{"formula": "bare Ru(0001) surface", "case": "intact adsorbed N2, 0.99 nm⁻² coverage", "xc": "r²SCAN on r²SCAN+rVV10 geometries", "work function (WF) of the surface with the adsorbed species [eV]": 5.09}